Calculated properties

crystal; symmetry; system; method; remark; distance between Cl and its nearest neighbor Al in the +2 charge state [Å]; distance between Cl and its nearest neighbor Al in the +1 charge state [Å]; distance between Cl and its nearest neighbor Al in the -1 charge state [Å]
rhombohedral LaAlO3; R-3c; interstitial Cl; DD-RSH-CAM; the guest may have taken a host atom's site; 2.23; 2.23; 2.22